First-principles data

formula, space group, case, theory, average outward displacement of the defect's nearest neighbors [angstrom], largest displacement of a host atom [angstrom]
stannite-type Cu2HgSiTe4, -, "neutral copper on the mercury site (Cu_Hg), 32 atoms per supercell", PBE, -0.212, 0.215
aluminum arsenide (AlAs), -, "neutral vacancy on the aluminum sublattice (V_Al), 32 atoms per supercell", PBE, -0.100, 0.100
ordered Sn0.125Ge0.875, P3m1, "neutral vacancy on the germanium sublattice (V_Ge) (site 1 of 7), 32 atoms per supercell", r²SCAN, -0.225, 0.256
ordered Mn3In0.5Ga0.5C, Fm-3m, "neutral vacancy on the gallium sublattice (V_Ga), 40 atoms per supercell", PBEsol, 0.122, 0.122
LuScSi2O7, C2, "neutral vacancy on the silicon sublattice (V_Si), 33 atoms per supercell", PBEsol, 0.142, 0.620
ordered Ba0.5Ca0.5TiO3, Amm2, "neutral vacancy on the titanium sublattice (V_Ti), 30 atoms per supercell", r²SCAN, -0.131, 1.427
LiMnAs, P4/nmm, "neutral vacancy on the manganese sublattice (V_Mn), 24 atoms per supercell", PBEsol, -0.030, 0.124
NiAs2O6, P-31m, "neutral nickel on the arsenic site (Ni_As), 27 atoms per supercell", PBE, 0.025, 0.046
GaAlN2, P3m1, "neutral Ga vacancy, 36-atom cell", PBE, 0.164, 0.198
SnSi3CGe3, P1, "neutral carbon on the germanium site (C_Ge) (site 2 of 3), 32 atoms per supercell", PBE, -0.351, 0.399
TiTaCN, R3m, "neutral Ta vacancy, 28-atom cell", r²SCAN, 0.062, 0.156
WTiSi2, Imm2, "neutral vacancy on the titanium sublattice (V_Ti), 32 atoms per supercell", PBE, -0.067, 0.120
VNbO4, Pmma, "neutral vacancy on the vanadium sublattice (v_V), 24 atoms per supercell", PBE, 0.216, 0.389
ordered In0.5Ga0.5AlO3, R3, "neutral vacancy on the oxygen sublattice (V_O) (3-fold site), 40 atoms per supercell", PBEsol, -0.050, 0.379
ordered Ta0.5Nb0.5S2, P63/mmc, "neutral vacancy on the sulfur sublattice (V_S) (next to 3 Ta), 36 atoms per supercell", PBE+D3(BJ), 0.215, 0.510
Ni7Ag, Fm-3m, "neutral vacancy on the nickel sublattice (V_Ni) (next to 2 Ag and 10 Ni), 32 atoms per supercell", r²SCAN, -0.010, 0.160
ordered Sb2Se1.5Te1.5, P1, "neutral tellurium on the antimony site (Te_Sb) (site 2 of 4), 30 atoms per supercell", PBE+D3(BJ), 0.035, 0.181
ordered W0.5Mo0.5N, Pmm2, "neutral vacancy on the tungsten sublattice (V_W), 32 atoms per supercell", LDA, 0.063, 0.095
Na2AuSn, F-43m, "neutral vacancy on the gold sublattice (V_Au), 32 atoms per supercell", PBEsol, -0.011, 0.132
SnSi5C6, P31m, "neutral vacancy on the carbon sublattice (V_C) (site 2 of 3), 36 atoms per supercell", r²SCAN, 0.025, 0.031
NbWTe4, P-6m2, "neutral Nb-on-Te antisite (next to 3 Nb), 24-atom cell", rev-vdW-DF2, -0.146, 0.237
ordered Hf0.5Zr0.5O2, I41/a, "neutral vacancy on the hafnium sublattice (V_Hf), 24 atoms per supercell", PBEsol, 0.277, 0.365
beryllium sulphate (BeSO4), I-4, "neutral vacancy on the beryllium sublattice (V_Be), 30 atoms per supercell", PBE, 0.051, 0.327
TaSbO5, Amm2, "neutral vacancy on the oxygen sublattice (V_O) (next to 2 Sb), 28 atoms per supercell", PBEsol, 0.079, 0.616